1. NiSc<sub>7</sub>I<sub>12</sub> in R-3: DFT-PBEsol (remark: doubtful: the moment doesn't fit the electron count, so bands are partly filled on this k-mesh) largest spin moment on one atom 0.374 μB
2. B2 CoSc, aluminum incorporated on the cobalt sublattice, 1 in 16: r²SCAN+rVV10 largest spin moment on one atom 1.241 μB